Simulation summary

We ran HSE06 on interstitial C near the SiO2 interfaces with the +c and −c polar faces of 4H-SiC (interface model 3) (3.6 Å into the 4H-SiC from interface 2, the C face, (000-1), of 4H-SiC against SiO2, bonded to 1 C + 3 Si at charge +2, bonded to 1 C + 3 Si at charge -2) (remark: one site in one model; this method missed its lab check) and found that its Et − Ev (+2/+1), 4H-SiC is 0.82 eV, its energy of the 4H-SiC CBM above the +2/+1 transition level is 2.31 eV, its thermodynamic transition level ε(+2/+1) relative to the valence band maximum of amorphous SiO2 is 3.51 eV, its E_CBM(a-SiO2) − ε(+2/+1) is 3.96 eV, its Et − Ev (+1/0), 4H-SiC is 1.51 eV and its energy of the 4H-SiC CBM above the +1/0 transition level is 1.63 eV.